- Sc2AuGe2 (P4/mbm): DFT (r2SCAN) density of states at the Fermi level 0.46 per eV per atom
- SnPd₂BaP (P4/nmm): DFT (r2SCAN) density of states at the Fermi level 0.51 per eV per atom
- In₃Ni₄Y₂ (Cmce): DFT (r2SCAN) density of states at the Fermi level 0.59 per eV per atom
- CaYNi4 (F-43m): DFT (r2SCAN) density of states at the Fermi level 0.96 per eV per atom
- MnAu6In2 (P42/mnm): DFT (r2SCAN) density of states at the Fermi level 0.33 per eV per atom
- SnPd₂Te₃ (P3̄m1): r²SCAN+rVV10 density of states at the Fermi level 0.57 per eV per atom
- RuNiScSi₂ (I4̄m2): DFT (r2SCAN) density of states at the Fermi level 0.47 per eV per atom
- Ru₅FeSc₆ (Immm): DFT (r2SCAN) density of states at the Fermi level 0.59 per eV per atom